First-principles data

amorphous SiO$_{2}$ with a methylated surface, used as a model of SiOCH, having 2.8 Si-CH$_{3}$ and 1.4 OH per square nanometer, reaction [CHO2]* + Ru(EtCp)2 → EtCp* + [CHO2]Ru(EtCp) (Ru(EtCp)2 = bis(ethylcyclopentadienyl)ruthenium) at a full inhibitor layer of HCOOH (bound by HCOOH + OH* → CHO2* + H2O; 1.4 per nm²), less one molecule per cell,, surface cell area 1.45 nm², p = 10 Pa by transition-state theory on ωB97M-V//r2SCAN+rVV10 (remark: not checked against measurements; from a constrained structure, not a true saddle; one patch of a glass that a learned potential made; the slab may have a lower form; with estimated vibrations) → log10 of the site-normalized net reaction rate in s⁻¹ at 150 °C, with competing channels neglected -37.3, log10 of the site-normalized net reaction rate in s⁻¹ at 250 °C, with competing channels neglected -30.4, log10 of the site-normalized net reaction rate in s⁻¹ at 350 °C, with competing channels neglected -25.7